First-principles data

At the PBEsol level, Si: silicon with 4 Si added, in charge state +2, structure a3770e shows an energy relative to the initial configuration of 1.94 eV.